Calculated properties

EAM (force field) gives CuZr [Cm, #8] (remark: doubtful: it relaxed to a cell whose proportions differ from the given one's by over 8%) a volume per atom of 18 A^3/atom. HSE06@PBE gives ordered Si2.5Ge0.5N4 [Pm, #6] (+1.5% biaxial strain in the (001) plane) a computed minimum direct band gap of 5.463 eV.